DFT results

Crystal	Symmetry	Method	Remark	Result
Zr4AlC2Bi	P-6m2	r2SCAN meta-GGA	-	states at the Fermi level per eV per atom of its element (Zr 4d) 0.37; states at the Fermi level per eV per atom of its element (Al 3p) 0.11; states at the Fermi level per eV per atom of its element (C 2p) 0.038; states at the Fermi level per eV per atom of its element (Bi 6s) 0.016; states at the Fermi level per eV per atom of its element (Bi 6p) 0.36
Si2H6S	Pbcn	r2SCAN+rVV10	-	hole mass (along a) 4.9 m_e; hole mass (along c) 11 m_e; hole mass (along b) 20 m_e
PdCoCuO4	Imma	r2SCAN+U	-	elastic constant (C11) 280 GPa; elastic constant (C12) 133 GPa; elastic constant (C13) 143 GPa; elastic constant (C22) 302 GPa; elastic constant (C23) 168 GPa; elastic constant (C33) 278 GPa
La2PdAl	P4/mmm	r2SCAN meta-GGA	-	quadrupole coupling size (Pd) 11.3 MHz; highest NQR line (Pd) 3.38 MHz; field gradient Vzz (Al) -1.49 ×10²¹ V/m²; field gradient's asymmetry (Al) 0.00; quadrupole coupling size (Al) 5.28 MHz; highest NQR line (Al) 1.58 MHz
Sc3CoPd2	P4/mmm	r2SCAN meta-GGA	metallic, and in good metals electrons carry most of the heat	bulk over shear modulus 2.30; longitudinal sound speed 5.23 km/s; transverse sound speed 2.74 km/s; mean sound speed 3.07 km/s; Debye temperature 354 K; minimum lattice thermal conductivity 0.90 W/(m K)
InAu2Mg	P2/m	r2SCAN meta-GGA	-	states at the Fermi level 0.30 per eV per atom
YAs2O4Cl	P4212	r2SCAN + SOC	-	valence spin splitting 16 meV; conduction spin splitting 9 meV; conduction spin splitting coefficient α 0.14 eV Å
Np3ScLi4S8	R-3m	r2SCAN meta-GGA	-	sizes of spin moments (with spin-orbit coupling, Np) 3.45 μB; net spin moment (with spin-orbit coupling) 11.62 μB per formula unit
YPdP	P63/mmc	r2SCAN meta-GGA	-	reflectance (450 nm) 39 %; reflectance (550 nm) 48 %; reflectance (633 nm) 49 %; reflectance (650 nm) 48 %
CuHfGe	P6_3/mmc	r2SCAN meta-GGA	-	formation energy -0.48 eV/atom
C4H6ClLiN2	Pca21	r2SCAN+rVV10	-	distance to the next valence band 0.00 eV
V2PdBaO8	P-3	r2SCAN meta-GGA	-	r2SCAN gap without the coupling 2.10 eV
C5H8NO8PSr2	P-1	r2SCAN+rVV10	-	hole density of states mass 11 m_e; effective density of valence states at 300 K 9.4e+20 per cm³; distance to the next valence band 0.15 eV
Zr2Ru5GeB2	P4/mbm	r2SCAN meta-GGA	-	plasma frequency 3.33 eV; rms Fermi velocity 4.16 ×10⁵ m/s; resistivity times mean free path 20.2 ×10⁻¹⁶ Ω m²; lowest plasma frequency 2.23 eV; highest plasma frequency 4.83 eV; resistivity times mean free path along best axis 10.9 ×10⁻¹⁶ Ω m²
AlAsBr6	C2/m	r2SCAN+rVV10	-	mean Bader charge (Al) 2.35 e; mean Bader charge (As) 1.04 e; mean Bader charge (Br) -0.57 e
Ag2BiGaS4	Pmn21	r2SCAN meta-GGA	-	distance to the next valence band 0.00 eV
RbNaAgF6	C2	r2SCAN meta-GGA	-	electron density of states mass 16 m_e; effective density of conduction states at 300 K 1.7e+21 per cm³; distance to the conduction bottom of the other spin 0.32 eV; hole mass 41 m_e; hole density of states mass 15 m_e; effective density of valence states at 300 K 1.4e+21 per cm³
TlMnFe2Br8	Cm	r2SCAN+U+rVV10	-	site moments (Mn) -4.46 μB
Rh4Sr2SbAs3	P-4m2	r2SCAN meta-GGA	-	electrons per atom (filled shells, Rh 4d) 8.5; band centre from the Fermi level (filled shells, Rh 4d) -2.72 eV; electrons per atom (filled shells, Sb 5s) 1.6; band centre from the Fermi level (filled shells, Sb 5s) -10.10 eV; electrons per atom (filled shells, Sb 5p) 3.4; band centre from the Fermi level (filled shells, Sb 5p) -3.95 eV
Mn2PtBr8	C2/m	r2SCAN+U+rVV10	-	mean Bader basin volume (Mn) 14.4 Å³; mean Bader basin volume (Pt) 16.3 Å³; mean Bader basin volume (Br) 34.6 Å³
IrNiCrMo	Pmmm	r2SCAN meta-GGA	-	volume 13.1 Å³/atom
Y2GeSi	Amm2	r2SCAN meta-GGA	-	states at the Fermi level 0.45 per eV per atom
EuGe3	P63/mmc	r2SCAN meta-GGA	-	mean Bader basin volume (Eu) 19.9 Å³; mean Bader basin volume (Ge) 22.4 Å³
Mn2Sb3O5I3	P-1	r2SCAN+U+rVV10	-	volume 23.0 Å³/atom